With DFT (r2SCAN), we obtain for F at the Σ7 (321)[-111] symmetric tilt grain boundary in fcc Cu (substituting for Cu 0.7 Å from the boundary plane, one solute atom per 0.96 nm²) (remark: this method missed its lab check) an E_seg vs. substitutional solute in bulk Cu (E_seg < 0: segregation favored) of -0.90 eV.